Simulation summary

GaSi3C3N in Pm, no. 6, neutral C-site vacancy (V(C)) (site 3 of 3), 32 atoms/cell; PBE0-1/3; calculated gap between the highest occupied and lowest unoccupied levels: 2.679 eV
Hf2Co6B in Fm-3m, no. 225; r²SCAN; heat of formation: -0.3 eV atom⁻¹
two-layer pseudowollastonite (CaSiO3) in C2/c, Bi substituting for Si (site 1 of 2), 1 in 6; HSE; calculated gap between the highest occupied and lowest unoccupied levels: 2.432 eV; total magnetic moment per cell: 1 μ_B; highest spin magnetic moment among all atomic sites: 0.394 μ_B
NiAgAl3 in P3m1, no. 156, neutral Ag-site vacancy (V(Ag)), 45-atom supercell, elemental reference states; MACE-MPA-0 (machine-learned potential); defect formation enthalpy ΔH_f: 0.5 eV
Zr2Se3Te in Cc, no. 9, two-dimensional crystal, 1-layer; r2SCAN+D3(BJ); ionization potential: 5.5 eV
Ga2Al6N7P in P3m1, no. 156, Pb atom occupying an Al lattice site (Pb(Al)) (site 6 of 6), 1 out of 18; HSE; density of states N(E) averaged over approximately E_F ± 0.4 eV: 0.052 states/eV per atom
CaLa2Cu3 in P4/mmm, Sr substituting for La, 1 in 8; r²SCAN; unit-cell parameter a: 3.605 Å; c: 10.94 Å; ⟨d_NN⟩ (dopant site, 8-fold coordination): 3.300 Å; relative variation of the volume per atom: 0.487 %
(010)-oriented PtSeTe surface in C2/m, no. 12, 8.0 Å slab; mBEEF (remark: doubtful: it includes the strain energy of another functional's geometry); surface energy γ: 0.8 J/m^2